Simulation summary

[HSE06 hybrid DFT] diamond cubic Si (space group Fd-3m), Al on Si's site next to Pt on Si's site, charge 0, spin 1/2, about C1 symmetry, nucleus: Pt with 3 Si at 2.34 to 2.35 Å and 1 Al at 2.44 Å, part of the defect, 2.35 Å from the atom with the most spin (remark: transition-metal guests' couplings missed their lab check; much of the isotropic part may be the PAW potential's error; the orbital term is left out, and may be large): smallest-magnitude principal ¹⁹⁵Pt HFCC = 208 MHz, ¹⁹⁵Pt principal hyperfine coupling constant (second largest in magnitude) = -570 MHz, ¹⁹⁵Pt hyperfine A-tensor eigenvalue of greatest magnitude = -636 MHz, core-polarization part of the isotropic ¹⁹⁵Pt hyperfine coupling = -70.5 MHz